compound; space group; functional; average distance d_avg from Ta to the 3 nearest atoms [angstrom]; average distance d_avg from V to the 3 nearest atoms [angstrom]
Ta₄V₂N₃; C2/m, #12; r2SCAN; 2.132; 2.050